Computed values

r2SCAN meta-GGA run on LaIr2GeAs in P4/nmm, tetragonal finished: mean imaginary dielectric constant ε₂ due to interband transitions at wavelengths of 800 to 2500 nm = 28
r2SCAN+rVV10 run on Hg5Re2O10 in P21/c, monoclinic finished: electron mass parallel to the b-axis = 0.25 m_0, electron effective mass at 20° from the normal to the bc plane = 0.39 m_0, electron effective mass at 20° from the c axis = 1.0 m_0
r2SCAN meta-GGA run on Ca2MgAu4Al3 in P-4m2, tetragonal finished: imaginary part of the interband dielectric function at 0.5 eV = 107, imaginary part of the interband dielectric function at 0.75 eV = 58, imaginary part of the interband dielectric function at 1 eV = 33, imaginary part of the interband dielectric function at 1.25 eV = 30, imaginary part of the interband dielectric function at 1.5 eV = 25, imaginary part of the interband dielectric function at 2 eV = 13
r2SCAN meta-GGA run on Ca2IrPdN in P4/mmm, tetragonal, 193Ir Mössbauer parameters finished: isomeric shift of iridium referred to Ir metal = 1.56 mm/s